DFT results

r2SCAN predicts that orthorhombic yttrium cobalt iridium silicide Y2CoIrSi4 [#38] has a bare plasma frequency ωpl of 4.67 eV, an rms band velocity at the Fermi level of 5.95 ×10⁵ m/s, a bulk resistivity × electron mean free path of 13.9 ×10⁻¹⁶ Ω m², a smallest principal plasma frequency of 2.54 eV, a highest plasma frequency ωp in any direction of 5.84 eV and a resistivity–mean free path product along the best axis of 9.09 ×10⁻¹⁶ Ω m².